First-principles data

* triclinic GaScLi2Se2Te2 [P1]: HSE calculated Eg (direct) 2.073 eV
* CO2 [Pnma]: mBEEF calculated Eg (direct) 7.232 eV
* trigonal LaSiTe3 [P-31m]: HSE06+D3 calculated Eg (direct) 1.708 eV
* tetragonal Bi3Sr4Li4Sb [I4mm], +0.75% uniaxial strain along [100]: HSE calculated Eg (direct) 1.199 eV, hole effective mass (harmonic mean over directions) 0.211 mₑ, E_strained − E_unstrained 0.292 meV atom⁻¹, σ (uniaxial, tension positive) 0.429 GPa
* orthorhombic sodium antimonate [Cmcm]: HSE06@PBE calculated Eg (direct) 2.519 eV [experimental value: NaSbO3 (ilmenite, R-3): band gap 3.6 eV]
* tetragonal Sn5Ge3O8 [P4mm]: HSE06@PBE calculated Eg (direct) 1.317 eV
* monoclinic C10H8N2S2 [P2_1/c], at 0.5 GPa: GW (G0W0 from r²SCAN) calculated Eg (direct) 5.044 eV
* monoclinic Ga2B3N5 [Cm], +1.5% biaxial strain in the (010) plane: r²SCAN calculated Eg (direct) 3.806 eV
* orthorhombic SnPbS2 [Amm2], +2% biaxial strain in the (001) plane, other dimensions held: HISS (remark: doubtful: the k-points may have missed a band edge, or a crossing of bands) calculated Eg (direct) 1.946 eV
* Ag3AsO3 [R3c]: HSE06@PBE calculated Eg (direct) 3.120 eV
* monoclinic tungsten oxide tetrafluoride [C2/c], on the lattice of ReOF4: BEEF-vdW calculated Eg (direct) 4.340 eV
* C14H12O8S4 [P-1], +1% uniaxial strain along [001]: r²SCAN+D3(BJ) calculated Eg (direct) 0.913 eV
* orthorhombic Th4N2Bi2SO [C222]: HSE calculated Eg (direct) 0.621 eV
* thortveitite-type indium disilicate: DFT-LDA calculated Eg (direct) 2.814 eV
* tetragonal Ta2AuCuAg4Te8 [I-4m2]: r²SCAN calculated Eg (direct) 1.565 eV
* monoclinic C8H6S2 [P2_1/c], -1.5% uniaxial strain along [001]: SCAN calculated Eg (direct) 2.914 eV
* rhombohedral KNbO3 [R3m], +1.5% shear strain between [11-20] and [1-100]: HSE calculated Eg (direct) 4.850 eV, E_strained − E_unstrained 0.662 meV atom⁻¹, shear stress 1.111 GPa
* orthorhombic Ga2BPAs2 [Imm2], +1% biaxial strain in the (001) plane: r²SCAN+D3(BJ) calculated Eg (direct) 0.896 eV
* tetragonal NbYSe4 [I4_1/a], at 2 GPa: HSE calculated Eg (direct) 1.105 eV
* trigonal Zr2Sn3SSe9 [P3m1], -1.5% uniaxial strain along [11-20]: HSE06+D3 calculated Eg (direct) 1.491 eV, E_strained − E_unstrained 2.023 meV atom⁻¹, σ (uniaxial, tension positive) -1.664 GPa
* 6H-Ta2Ba4O9 [P6_3/m], +2.4% uniaxial strain along [1-100], other dimensions held: HSE calculated Eg (direct) 5.595 eV, E_strained − E_unstrained 4.180 meV atom⁻¹, σ (uniaxial, tension positive) 3.265 GPa
* monoclinic C6H6N2O4S [Cc], at 1.5 GPa: DFT-LDA calculated Eg (direct) 2.535 eV
* trigonal MgSr2H6 [P-3m1], +2% uniaxial strain along [11-20]: DFT-LDA calculated Eg (direct) 2.710 eV
* monoclinic NaSeO2F [P2_1/m]: GGA-PBEsol calculated Eg (direct) 3.879 eV